Calculated properties

formula & symmetry & system & theory & G [GPa] & Young's modulus E [GPa] \\
\hline
RuMo$_2$Se$_4$ (ruthenium molybdenum selenide) & #2 & non-spin-polarized & DFT (r2SCAN) & 31 & 77 \\
Lu$_3$SnN (lutetium tin nitride) & #221 & - & DFT (r2SCAN) & 63 & 157 \\